Computed values

At the DFT-r2SCAN level, Br6 Cs1 Ge1 Sc1 (P312, #149) (external pressure of 4 GPa) shows a mean atomic volume of 31.6 Å³ per atom.